V5Ge [Cmmm] by GGA-PBEsol => bulk elastic modulus 198 GPa
ordered ZrSe1.5Te0.5 [C2/m] by r2SCAN+D3(BJ) (remark: doubtful: the gap is so narrow that the bands may be crossed or inverted) => computed Eg (direct) 0.210 eV